1. AgLaO (1 0 0) [P4/nmm, #129], 6.0 Å thick film: DFT (LDA) (remark: doubtful: it includes the strain energy of another functional's geometry) E_surf 0.86 J/m^2
2. CuRh₂Nb [P4/mmm, #123], Vac_Cu[0] defect, supercell size: 32 atoms: r²SCAN+SOC density of electronic states g(E) within roughly 0.4 eV on either side of the Fermi level 0.279 states/eV per atom
3. LaY2AlO6 [Pmn21]: DFT-r2SCAN unit-cell parameter a 8.921 angstrom, lattice constant b 5.585 angstrom, cell length c 5.586 angstrom
4. Sn₂Nb (1 0 1) [I4/mcm, #140], 4.3 Å thick film: DFT-r2SCAN density of electronic states g(E) within roughly 0.2 eV on either side of the Fermi level 0.697 states/eV per atom
5. Al8PNAs2Bi2Sb2 [Pm]: optPBE-vdW (remark: doubtful: it includes the strain energy of another functional's geometry) ΔE_f -0.23 eV atom⁻¹
6. NiNaAsO₄ [P-1, #2], Oᵢ[0] defect, supercell size: 42 atoms: N12-SX calculated max. energy gap near E_F 4.069 eV, calculated HOMO-LUMO gap 4.069 eV, cell spin magnetic moment 12 Bohr magnetons, largest single-site spin moment (m_max) 1.726 Bohr magnetons
7. CdAlSbSe [R3m], Sn substituting for Sb, 1 in 16: GAM calculated max. energy gap near E_F 0.437 eV, calculated HOMO-LUMO gap 0.000 eV
8. Ga5AlNP5 [Pm], neutral P vacancy (site 5 of 5), 24-atom cell: DD-r²SCANH calculated HOMO-LUMO gap 0.000 eV
9. CaSr₂NAs [Imma, #74], Bi_As defect, 1 in every 8 substituted: DFT-r2SCAN ΔE_sub 0.40 eV
10. SnWO5 [C2], In substituting for Sn, 1 in 4: GW (G0W0@r²SCAN) calculated max. energy gap near E_F 2.069 eV, calculated HOMO-LUMO gap 1.696 eV
11. Y₂SSeH₂ [P-3m1, #164], Vac_Se[0] defect, supercell size: 24 atoms: DD-r²SCANH (remark: doubtful) calculated max. energy gap near E_F 1.411 eV
12. Pb2CdSe2Te [P-3m1], neutral Cd vacancy, 24-atom cell, from the pure elements: MACE-MPA-0 (machine-learned potential) formation energy E_f 1.46 eV
13. Mg2Zn2S3Te [P3m1], neutral Zn interstitial, 32-atom cell, from the pure elements: PBEsol+D3(BJ) formation energy E_f 2.10 eV
14. Sr2PtH6 [Cmce], (110) surface, 10.3 Å film: DFT-r2SCAN electron affinity 1.76 eV
15. LaAg5 [F-43m], neutral B interstitial, 24-atom cell, La-rich: OFR2 (remark: doubtful: it includes the strain energy of another functional's geometry) formation energy E_f 1.68 eV
16. 3R beta-CuCNS [R3m], Mn substituting for Cu, 1 in 8: DFT (LDA) (remark: doubtful: it includes the strain energy of another functional's geometry) ΔE_sub 1.15 eV
17. Cu₄Pt₅ (1 1 0) [I4/mmm, #139], 11.4 Å thick film: r²SCAN+D3(BJ)-ATM work function φ 5.42 eV
18. PdY₅Te₄ (1 1 0) [I4/m, #87], 13.4 Å thick film: r²SCAN+SOC work function φ 3.34 eV
19. Ta2CrPd9 [P4/mmm], neutral Pd vacancy (site 1 of 4), 24-atom cell: DFT-PBEsol density of electronic states g(E) within roughly 0.4 eV on either side of the Fermi level 0.606 states/eV per atom, spin polarization near the Fermi level 47.79 %, cell spin magnetic moment 8.68 Bohr magnetons, largest single-site spin moment (m_max) 3.682 Bohr magnetons
20. Ag₃AsS₄ [I-42m, #121]: PET-OMat-S+D3(BJ) (machine-learned potential) G_Hill 11.34 GPa, aggregate Young's modulus Y (VRH) 32.01 GPa, elastic constant C11 69.25 GPa, elastic constant C12 57.25 GPa, elastic constant C13 54.82 GPa, elastic constant C33 67.37 GPa
21. Ni₉GdMg₂ [R-3m, #166], Vac_Ni[0] defect (site 3 of 3), 36-atom supercell, referenced to the pure elements: DFT-PBEsol formation energy E_f 1.66 eV
22. Cu2GaAsSe4 [I-42m], (100) surface, 14.2 Å film: DFT-HSE06 valence band maximum below the vacuum level 4.83 eV
23. FeBaN₃ [P-1, #2], Vac_N[0] defect (site 1 of 3), 30-atom supercell, referenced to the pure elements: optB88-vdW (remark: doubtful: it includes the strain energy of another functional's geometry) formation energy E_f 1.41 eV
24. CuZnLi₅ [C2, #5]: DFT-HSE06 V/N 15.8 Å3/atom
25. FeCo4Ga3 [R-3m], Ni substituting for Co (8-fold site), 1 in 16: DFT-r2SCAN ΔE_sub -0.28 eV
26. Cu₂Mg [P6₃/mmc, #194], Ag_Mg defect, 1 in every 12 substituted: r²SCAN+rVV10 ΔE_sub 0.43 eV
27. Cu2ZnSiSe2Te2 [Fmm2]: DFT-PBEsol V/N 23.4 Å3/atom
28. Rh3Cu [R-3m], (11-20) surface, 4.0 Å film: DFT-PBEsol E_surf 2.63 J/m^2
29. Ni₈PtPdCo₄Mn₂ [I-42m, #121]: r²SCAN-L net magnetization 1.19 μB per atom
30. Cu₄U₂As₅ (1 0 1) [I4/mmm, #139], 3.9 Å thick film: PBEsol+SOC (remark: doubtful) density of electronic states g(E) within roughly 0.2 eV on either side of the Fermi level 1.355 states/eV per atom, largest single-site spin moment (m_max) 0.866 Bohr magnetons, maximum absolute local orbital moment 1.784 Bohr magnetons
31. Al₂Ba₃O₆ [I4/mmm, #139]: AK13 calculated band gap E_g 3.44 eV
32. Al₃Co₃NbTa [P4mm, #99], Au_Co defect (next to 4 Al, 4 Co and 4 Ta), 1 in every 12 substituted: DFT-HSE06 (remark: doubtful) ΔE_sub 0.03 eV